Task: estimate the DFT (PBEsol) result for rhombohedral LaCuO3 (-0.5% (10-10) biaxial strain) (remark: without LO-TO splitting).
Answer: highest-frequency Γ mode without LO–TO splitting 597 cm⁻¹

Task: estimate the r2SCAN meta-GGA result for Na2PbCl4 (Cmmm, No. 65) (remark: without LO-TO splitting).
Answer: highest-frequency Γ mode without LO–TO splitting 200 cm⁻¹

Q: What does r2SCAN meta-GGA give for Cd6SeTe5 (R3) (remark: without LO-TO splitting)?
A: The highest-frequency Γ mode without LO–TO splitting is 166 cm⁻¹.

Task: estimate the SevenNet-0 (machine-learned potential) result for SrCa2N2 (P-3m1, No. 164) (remark: without LO-TO splitting).
Answer: highest-frequency Γ mode without LO–TO splitting 395 cm⁻¹

Q: What does PET-OMat-S (machine-learned potential) give for ordered Mg0.2Cd0.8Se0.4Te0.6 (R3m, No. 160) (remark: without LO-TO splitting)?
A: The highest-frequency Γ mode without LO–TO splitting is 262 cm⁻¹.

Q: What does r2SCAN meta-GGA give for CsLuScF7 (Amm2) (remark: without LO-TO splitting)?
A: The highest-frequency Γ mode without LO–TO splitting is 517 cm⁻¹.

Task: estimate the HSE06 hybrid DFT result for Zn2ZrO4 (Imma, No. 74) (remark: without LO-TO splitting).
Answer: highest-frequency Γ mode without LO–TO splitting 677 cm⁻¹

Task: estimate the HISS+SOC result for ordered Ba3Mg0.5Zn0.5O4 (R32, No. 155) (remark: without LO-TO splitting).
Answer: highest-frequency Γ mode without LO–TO splitting 666 cm⁻¹